Within HSE06, the niobium-lanthanum pair (Nb_Hf–La_Hf) in baddeleyite-type HfO2 (lowest formation energy configuration for each q) (remark: not checked against measurements) is found to have a transition level ε(+/0) measured from the VBM of 0.61 eV, a shift per unit pressure of the (+1/0) defect level measured from the valence band edge, ET − EV of -3 meV/GPa and a pressure coefficient of the depth of the (+1/0) charge transition level below the conduction band edge of 3 meV/GPa.